Simulation summary

MnCo3Al2 in P-3m1 (+3% uniaxial strain along [0001], other dimensions held) was studied in r2SCAN, where its density of states within about 0.4 eV of the Fermi level equals 0.571 states/eV per atom, its spin polarisation near the Fermi level equals 30.81 % and its largest spin moment on one atom equals 2.985 μB.